Calculated properties

r2SCAN+rVV10 predicts that the reaction O-H* + SiMe3(OMe) → O-SiMe3* + MeOH (SiMe3(OMe) = methoxytrimethylsilane) on amorphous Al2O3 surface bearing 7.2 OH groups per nm² (1.11 nm² supercell) (remark: not checked against measurements; one patch of a glass that a learned potential made; the slab has a lower form) has a reaction energy (from the separated reactants to the adsorbed products) of -0.66 eV, a reaction energy (from the separated reactants to the separated products) of 0.13 eV, a reaction energy (from the separated reactants to the separated products, with the surface annealed) of 0.03 eV and a desorption energy of the gaseous product of 0.80 eV.